First-principles data

According to HSE06 hybrid DFT, the As_Si–N_i complex in 4H-carborundum (4H polytype, charge +1, spin 1/2, on the quasi-cubic site of Si, about C1 symmetry, nucleus: C with 3 Si at 1.87 to 1.92 Å and 1 As at 1.89 Å, 2.84 Å from the atom with the most spin) has a ¹³C hyperfine tensor eigenvalue with the smallest absolute value of 10.3 MHz, an A(¹³C) principal value (second largest in magnitude) of 10.5 MHz, a principal ¹³C hyperfine coupling constant of largest magnitude of 19.4 MHz and a core-polarization contribution to the ¹³C isotropic hyperfine coupling constant of -2.59 MHz.